| Crystal | Symmetry | Theory | VB spin splitting [meV] | Valence-band spin-splitting constant [eV Å] | Spin-splitting energy ΔE (CB) [meV] | Conduction-band spin-splitting coefficient α [eV Å] |
|---|---|---|---|---|---|---|
| Y<sub>4</sub>N<sub>2</sub>Te<sub>2</sub>S | C2/m | r2SCAN with spin–orbit coupling | 0.00 | 0.00 | 0.00 | 0.00 |